Simulation summary

Task: estimate the RPBE result for a sheet of Zr2TeSe3 (remark: doubtful: it includes the strain energy of another functional's geometry).
Answer: alloy formation energy referenced to the corresponding ZrTe2 and ZrSe2 sheets 9.482 meV per atom

Q: What does DFT-HSE06 give for an atomically thin sheet of monoclinic Sb4Se3Te3 [Pm, no. 6] (3 layers)?
A: The computed min. direct gap is 0.411 eV.

Q: What does DFT-r2SCAN give for the Si_B defect (next to 4 Hf and 2 Ta) in tetragonal HfTaB2 [P4/mmm, no. 123] (1 in 16)?
A: The unit-cell parameter a is 3.343 Å, the c is 4.723 Å, the average distance from the dopant site to its 6 nearest neighbors is 2.472 Å and the volume change per atom is 2.231 %.

Q: What does PET-OMat-S (machine-learned potential) give for Na3I2Br [P-6m2]?
A: The bulk modulus is 16 GPa.

Q: What does PET-MAD-S 1.6+D3(BJ) (machine-learned potential) give for an atomically thin sheet of rhombohedral HfZrTiS6 [R3, no. 146] (1 layer)?
A: The cleavage energy Ecl is 0.38 J/m².

Task: estimate the PET-OMat-S (machine-learned potential) result for the (11-20) surface plane of trigonal Ti2ZrCN2 [P3m1, no. 156] (7.7 Å film).
Answer: E_surf 2.61 J/m²

Q: What does DFT-PBEsol give for the (010) surface plane of orthorhombic CaZrS3 [Pnma, no. 62] (7.4 Å film)?
A: The ⟨dNN⟩ is 2.518 Å, the distance between the top and bottom atomic planes of the slab is 6.091 Å and the minimum distance between any two atoms is 2.423 Å.

Task: estimate the DFT-PBEsol result for the (110) surface plane of orthorhombic AlSb [Cmcm, no. 63] (16.7 Å film).
Answer: density of electronic states g(E) within roughly 0.2 eV on either side of the Fermi level 0.402 states/eV per atom

Task: estimate the r2SCAN+rVV10 result for an atomically thin sheet of CdI2-type GeI2 (2 layers).
Answer: ionisation energy 5.99 eV

Q: What does DFT-PBEsol give for the (0001) surface of MgAl2 [P-3m1] (14.3 Å film)?
A: The E_vac − EF is 4.17 eV.

Q: What does DFT-PBEsol give for PdPtHgTe3 [C2/m]?
A: The average bond length from Pt to its 6 closest atoms is 2.697 Å and the average bond length from Pd to its 6 closest atoms is 2.711 Å.

Task: estimate the DFT-PBE result for orthorhombic LaSbO4 [Pbcn, no. 60] (remark: doubtful: it includes the strain energy of another functional's geometry).
Answer: ΔEf -2.10 eV/atom